Calculated properties

* Cr12FeRu2 (I4/m): PET-OMat-S (machine-learned potential) Debye temperature from elastic constants 526.1 K
* LaLu3O6 (No. 8): MACE-MPA-0 (machine-learned potential) Debye temperature from elastic constants 313.2 K